Simulation summary

NaBeAs (P63/mmc) was studied in r2SCAN+rVV10, where its enthalpy of formation equals -0.53 eV atom⁻¹.
Within DFT (r2SCAN), CrCs2O4 (Pnma, orthorhombic) is found to have a magnetic moment per atom of 0.00 Bohr magnetons per atom.
GaMgF5 (C2221, orthorhombic) was studied in an optimally tuned hybrid (PBE-based, with a spin-orbit correction), where its calculated difference between the minimum direct gap and the fundamental gap with the optimally tuned hybrid functional equals 0.07 eV.
Within r2SCAN0, of the electrons alone, at long wavelengths, AlY3O6 (Cmc21, orthorhombic) is found to have a birefringence δ of 0.018 and a refractive index of 1.839.
Within DFT (r2SCAN), TcFe6Ge (Cmmm) is found to have a calculated band gap of 0.00 eV.
Mo3ThRb2O12 (C2/c, monoclinic) was studied in an optimally tuned hybrid (PBE-based, with a spin-orbit correction), where its calculated difference between the minimum direct gap and the fundamental gap with the optimally tuned hybrid functional equals 0.00 eV.
a (11-21)-oriented Al3IrSc3Si2 surface (P-62m, hexagonal) was studied in DFT (PBEsol), where its surface energy σ equals 1.71 J/m².
Within DFT (r2SCAN), NbZrN (P4/nmm, tetragonal) is found to have a crystal density of 7.58 g/cc, a signed distance to the hull of all other phases (positive above) of 42 meV/atom, a cohesive energy of 6.90 eV atom⁻¹ and a total density of states (TDOS) at EF of 0.46 per eV per atom.
Within r2SCAN+rVV10, AlZnON (P3m1, trigonal) is found to have a mean atomic volume of 10.9 Å³ per atom.
The (201) surface of dimorphite (As4S3) (Pnma) was studied in r2SCAN+rVV10, where its surface energy σ equals 0.17 J/m².
Within DFT (r2SCAN), BaLi3P2 (C2/m, monoclinic) is found to have a λ (r2SCAN, 0.1 holes/atom) of 0.43, a r2SCAN logarithmically averaged phonon energy ħω_log at a doping of 0.1 holes per atom of 16.2 meV, a superconducting Tc from an anisotropic r2SCAN calculation at a hole concentration of 0.1 per atom of 1.1 K and a superconducting critical temperature Tc at a hole concentration of 0.1 per atom in r2SCAN of 1.0 K.
Within DFT (r2SCAN), Ca5Si2N6 (C2/m, monoclinic) is found to have a modulus of rigidity (G) of 52 GPa and an elastic modulus of 133 GPa.
Sn4GeTe4Se (R3m) was studied in hybrid DFT (HSE06), where its calculated minimum direct band gap equals 0.59 eV.
Within DFT (r2SCAN), a (100)-oriented Cu4Pd8Sr surface (I4/mmm, tetragonal) is found to have a surface energy σ of 1.43 J/m².
Within r2SCAN+rVV10, Sn4Al2O11 (P-1, triclinic) is found to have a mean atomic volume of 12.4 Å³ per atom.
Within r2SCANh, Hf3SnO8 (P1) is found to have a calculated minimum direct band gap of 5.25 eV, a crystal density of 9.34 g/cc and a signed distance to the hull of all other phases (positive above) of 35 meV/atom.